GGA-PBEsol run on Na3InCl6 [R-3] finished: CBM effective mass = 0.61 mₑ
r²SCAN run on LaCuOTe [P4/nmm] finished: CBM effective mass = 0.45 mₑ
r²SCAN+D3(BJ) run on ScHSSe [Cmc2_1], +2% biaxial strain in the (010) plane finished: CBM effective mass = 1.04 mₑ
r²SCAN run on CsF [Fm-3m], on the lattice of TlF finished: CBM effective mass = 0.51 mₑ